Simulation summary

| Crystal | Space group | System | Functional | Remark | Result |
|---|---|---|---|---|---|
| zinc-blende GaAs | F-43m | Be on Ga's site next to Ga on As's site, charge +1, atom: As with 1 Be at 2.22 Å and 3 Ga at 2.47 to 2.52 Å, 2.2 Å from the defect | r²SCAN ΔSCF | such values missed their lab check; the ground state's spin is unsure; one k-point can split like atoms by about 0.3 eV | As 3d core-electron binding energy shift (ΔCEBE) relative to the pristine lattice 0.10 eV; initial-state contribution to the As 3d core-level shift relative to the perfect crystal 0.14 eV; ΔE_B(As 3d) due to final-state effects (vs. the pristine host) -0.04 eV |
| hexagonal titanium (Ti) | P63/mmc | interstitial Ir diffusion | DFT (r2SCAN) | this method missed its lab check | highest saddle-point energy relative to the substitutional solute 1.80 eV |